First-principles data

| Crystal | System | Method | Remark | Result |
|---|---|---|---|---|
| near-interface Ga dangling bond (N3 backbonds) + SH, SiO₂ on polar Al₀.₂₅Ga₀.₇₅N | in the Al₀.₂₅Ga₀.₇₅N layer, 0.6 Å from its metal-polar (0001) boundary with SiO₂ (interface 1) | r²SCAN | one site in one model; the site was built around H, so may be tight; a lower structure may be missing; the passivant also bonds to other atoms; a nearby site is lower; a lower state of another sort isn't counted; its depth differs with its charge; not checked against measurements | binding energy with respect to a gas-phase SH radical, positive when bound, with charge q = 0 before and after 2.63 eV; binding energy (positive if bound) relative to a free SH radical, Fermi level at mid-gap of Al₀.₂₅Ga₀.₇₅N 1.71 eV; binding energy (bound if positive) w.r.t. the free SH radical, n-type limit with E_F at the CBM of Al₀.₂₅Ga₀.₇₅N 2.63 eV |
| Si dangling bond (backed by two O and one Si) with added SH near the interface of SiO2 on Si(001) (model 2) | 0.9 Å deep in a-SiO₂, measured from interface 1 | HISS | one site in one model; a nearby site is lower; a lower state of another sort isn't counted; the site was built around H, so may be tight; a lower structure may be missing; its depth differs with its charge; not checked against measurements | binding energy with respect to a gas-phase SH radical, positive when bound, with charge q = 0 before and after 3.42 eV |